DFT results

Compound & Space group & System & Method & Remark & Result & lab value \\
\hline
rhombohedral LaCuO3 & - & under biaxial strain of +1% in the (0001) plane & vdW-DF-cx & - & D(E) averaged from about 0.2 eV below to about 0.2 eV above E_F 0.287 states/eV per atom; E_strained − E_unstrained 1.966 meV/atom; mean in-plane normal stress in the tension-positive convention 2.560 GPa & - \\
SrNiPtSn2 & P4/nmm, #129 & - & PBEsol & - & formation enthalpy -0.6 eV per atom & - \\
Ta2Nb5 & I4/mmm, #139 & - & SevenNet-0 (machine-learned potential) & - & average volume per atom 18 Å^3/atom & - \\
TiRu2Ga & Fm-3m & on the lattice of TiCo2Ga & rSCAN & - & D(E) averaged from about 0.2 eV below to about 0.2 eV above E_F 0.758 states/eV per atom; mean Fermi speed 3.860 10⁵ m/s & - \\
NiAs-type barium oxide & P6_3/mmc, #194 & - & PBEsol & - & m_e* 0.53 m_e & BaO (phase not stated): electron mass = 0.59 m_e (600 K, Hall mobility) \\
CrRu2MoN4 & P3m1, #156 & - & RPA@r²SCAN & - & formation enthalpy 0.2 eV per atom & - \\
SnGeGa4Se8 & R3m, #160 & - & HSE06 & - & calculated VBM–CBM gap 0.0 eV & - \\
Ba2IrAuIn4 & Amm2 & - & r²SCAN & - & density 8.458 g/cm³; mean nearest-neighbour distance 2.918 Å; a 8.104 Å; b lattice parameter 4.541 Å; average distance from the Au site to its 9 nearest neighbors 3.069 Å & - \\
ScRhIn5 & P4/mmm, #123 & - & r²SCAN & - & reflectivity R(λ = 589 nm) 58.91 %; index of refraction at 589 nm 3.185; optical extinction coefficient at a wavelength of 589 nm 3.673; index of refraction at 193 nm 0.824; optical extinction coefficient at a wavelength of 193 nm 2.304 & - \\
bromine & C2/m, #12 & - & HSE06+D3(BJ) & - & calculated minimum direct band gap 1.675 eV & - \\
C8H12S4 & P-1, #2 & - & vdW-DF-cx & doubtful & m_e* 2.70 m_e & - \\
Mo4W5 & C2/m & - & r²SCAN & - & density 15.16 g/cm³; mean nearest-neighbour distance 2.738 Å; a 9.491 Å; b lattice parameter 4.479 Å; c 8.218 Å; ∠(a, c) of the conventional cell 125.2 degrees & - \\